AM05 run on Zn₃SeTe₂ (space group P3m1, trigonal) finished: C13 = 29.02 GPa, C33 = 97.21 GPa, C44 = 22.25 GPa, Poisson's ratio from the Hill-averaged bulk and shear moduli = 0.288, isotropic aggregate V_P = 3.908 km/s, polycrystalline transverse sound velocity = 2.133 km/s
DFT-PBE run on ordered GaP₀.₆As₀.₄ (space group R3m, rhombohedral) finished: C13 = 30.68 GPa, C33 = 149.2 GPa, C44 = 41.57 GPa, Poisson's ratio from the Hill-averaged bulk and shear moduli = 0.227, empirical-model Hv = 7.062 GPa, isotropic aggregate V_P = 5.439 km/s
DFT-PBEsol run on YCd₂InO₅ (space group P6₃/mmc, hexagonal) finished: C13 = 95.38 GPa, C33 = 185.3 GPa, C44 = 26.07 GPa, Poisson's ratio from the Hill-averaged bulk and shear moduli = 0.381, isotropic aggregate V_P = 5.310 km/s, polycrystalline transverse sound velocity = 2.328 km/s
DFT-PBEsol run on ordered AlAs₀.₅Sb₀.₅ (space group R3m, rhombohedral) finished: C13 = 33.09 GPa, C33 = 120.0 GPa, C44 = 29.00 GPa, Poisson's ratio from the Hill-averaged bulk and shear moduli = 0.271, empirical-model Hv = 4.968 GPa, isotropic aggregate V_P = 5.119 km/s
DFT-PBEsol run on Tl₂MoO₆ (space group P3̄1m, trigonal) finished: C13 = 120.9 GPa, C33 = 211.9 GPa, C44 = 52.71 GPa, Poisson's ratio from the Hill-averaged bulk and shear moduli = 0.346, isotropic aggregate V_P = 5.234 km/s, polycrystalline transverse sound velocity = 2.540 km/s
DFT-PBE run on HfSnSi2O8 (space group I-4m2) finished: C13 = 138.3 GPa, C33 = 436.1 GPa, C44 = 92.13 GPa
revPBE+D3(BJ) run on chalcopyrite ZnSnP₂ finished: C13 = 56.85 GPa, C33 = 110.8 GPa, C44 = 52.59 GPa, Poisson's ratio from the Hill-averaged bulk and shear moduli = 0.271, isotropic aggregate V_P = 5.281 km/s, polycrystalline transverse sound velocity = 2.961 km/s
AM05 run on YLuO₃ (space group P3m1, trigonal) finished: C13 = 100.9 GPa, C33 = 186.3 GPa, C44 = 87.32 GPa, Poisson's ratio from the Hill-averaged bulk and shear moduli = 0.363, isotropic aggregate V_P = 5.139 km/s, polycrystalline transverse sound velocity = 2.385 km/s
DFT-PBE run on TiMoRu₂ (space group P4/mmm, tetragonal) finished: C13 = 193.5 GPa, C33 = 338.0 GPa, C44 = 110.0 GPa, Poisson's ratio from the Hill-averaged bulk and shear moduli = 0.315, isotropic aggregate V_P = 6.269 km/s, polycrystalline transverse sound velocity = 3.259 km/s
DFT-PBE run on Al3P2As (space group P3m1) finished: C13 = 38.87 GPa, C33 = 153.9 GPa, C44 = 39.25 GPa, Poisson's ratio from the Hill-averaged bulk and shear moduli = 0.258, empirical-model Hv = 6.714 GPa, isotropic aggregate V_P = 7.011 km/s
DFT-PBE run on Li2BiNbO6 (space group R-3) finished: C13 = 84.00 GPa, C33 = 191.0 GPa, C44 = 86.11 GPa, Poisson's ratio from the Hill-averaged bulk and shear moduli = 0.241, isotropic aggregate V_P = 6.069 km/s, polycrystalline transverse sound velocity = 3.545 km/s
DFT-PBEsol run on ordered Zr₀.₅Ti₀.₅CoAs (space group P4̄m2, tetragonal) finished: C13 = 108.5 GPa, C33 = 301.7 GPa, C44 = 88.81 GPa, Poisson's ratio from the Hill-averaged bulk and shear moduli = 0.273, isotropic aggregate V_P = 6.312 km/s, polycrystalline transverse sound velocity = 3.529 km/s
DFT-PBE run on AgCu₃OS (space group R3m, rhombohedral) finished: C13 = 59.85 GPa, C33 = 90.14 GPa, C44 = 10.86 GPa, Poisson's ratio from the Hill-averaged bulk and shear moduli = 0.424, isotropic aggregate V_P = 3.349 km/s, polycrystalline transverse sound velocity = 1.215 km/s
DFT (LDA) run on ordered MgCl₁.₅Br₀.₅ (space group P3m1, trigonal) finished: C13 = 11.21 GPa, C33 = 31.39 GPa, C44 = 7.84 GPa
DFT-PBE run on ordered Mg₀.₅Cd₀.₅SnO₃ (space group R3, rhombohedral) finished: C13 = 73.37 GPa, C33 = 178.7 GPa, C44 = 43.08 GPa, Poisson's ratio from the Hill-averaged bulk and shear moduli = 0.313, isotropic aggregate V_P = 5.781 km/s, polycrystalline transverse sound velocity = 3.017 km/s
DFT (LDA) run on ordered InSe₀.₇₅S₀.₂₅ (space group P3m1, trigonal) finished: C13 = 14.07 GPa, C33 = 38.35 GPa, C44 = 8.65 GPa